Calculated properties

Ge(SeO3)2 (Pa-3), Ga on Ge's site
functional: r2SCAN with HSE06 band edges
no. of unpaired e⁻ (charge +1): 0.00
no. of unpaired e⁻ (charge 0): 1
no. of unpaired e⁻ (charge -1): 0.00

Ni₀.₀₈₃Mg₀.₉₁₇Ta₂O₆ (P4₂/mnm, No. 136), randomly substituted solid solution
functional: r2SCAN+U
average nickel–oxygen nearest-neighbour (NN) separation: 2.09 Å
average magnesium–oxygen nearest-neighbour (NN) separation: 2.09 Å

Ca₂HgBr₆ (C2/m, No. 12)
functional: r2SCAN+rVV10
monolayer electron affinity: 4.66 eV
layer thickness between outermost atomic planes: 3.25 Å
single-layer strain on separation from the parent crystal: 0.0 %
stacking period per layer in the parent crystal: 6.30 Å
shortest distance between atoms in adjacent layers: 3.91 Å

CsCl-type IrGa (Pm3̄m, No. 221), neutral Ga vacancy defect (Vac(Ga)), Ga-rich
functional: DFT-r2SCAN
formation energy without structural relaxation: 0.43 eV
change in total magnetic moment: 0.0 μB

C (Fd3̄m, No. 227), N–Mg complex (N(C)–Mg(C))
functional: DFT-r2SCAN
energy of the lowest-lying structure found with net charge -1 and pair distance 2.52 Å, referenced to the closest pair: 3.03 eV
energy of the lowest-lying structure found with net charge -1 and pair distance 2.95 Å, referenced to the closest pair: 3.08 eV
energy of the lowest-lying structure found with net charge -1 and pair distance 3.56 Å, referenced to the closest pair: 3.35 eV

Ba₃Sr₃As₂P₄ (P6̄2m, No. 189), (101̄0) slab, top layer Ba, then 2 P, from the bulk band edges
functional: DFT-HSE06
E_vac − E_VBM: 2.85 eV

rutile TiO₂, Si substituting for O (Si(O))
functional: r2SCAN with HSE06 band edges
remark: further charges may be stable
ZPL position for hole capture by a center of charge +3: 3.23 eV
Franck-Condon shift d_FC for capture of a hole by a center of charge +3: 0.61 eV
average phonon energy for hole capture in charge state +3: 85 meV
lower-bound Huang-Rhys factor for capture of a hole by the defect with charge +3: 7.1
classical activation energy for non-radiative capture of a hole by the defect with charge +3: 2.81 eV
vertical emission energy for radiative hole capture by the +3 state: 2.62 eV

Heusler ScPd₂Ga, Mn at infinite dilution
functional: DFT-r2SCAN
remark: it replaces Sc; with a chemical potential of -1.38 eV for the replaced atom
enthalpy of dissolution of the solute from its elemental form: -0.22 eV